First-principles data

## MgZnTe2 (R3m), (11-20) surface, 8.8 Å film
DFT (PBEsol) results
CBM depth below vacuum: 3.44 eV

## WSBr (F4̄3m), (001) surface, 15.1 Å film
HSE06@PBE results
CBM depth below vacuum: 3.45 eV

## ordered InSe₀.₅S₀.₅ (R3m), two-dimensional crystal, 1 layer
PBE+D3(BJ) results
remark: doubtful
CBM depth below vacuum: 4.54 eV

## PbSe, two-dimensional crystal
revTPSS results
CBM depth below vacuum: 3.09 eV

## ordered GaTe₀.₅Se₀.₅ (R3m), two-dimensional crystal, 1 layer
revPBE+D3(BJ) results
remark: doubtful
CBM depth below vacuum: 3.62 eV

## ordered GaP₀.₅Sb₀.₅ (R3m), (112̄0) surface, 4.1 Å film
DFT (PBE) results
CBM depth below vacuum: 3.75 eV

## SrCaOsH₆ (F4̄3m), (110) surface, 10.4 Å film
r2SCAN meta-GGA results
CBM depth below vacuum: 1.74 eV

## ordered Sc₂Se₀.₅Te₀.₅S₂, two-dimensional crystal
r2SCAN meta-GGA results
remark: doubtful
CBM depth below vacuum: 4.92 eV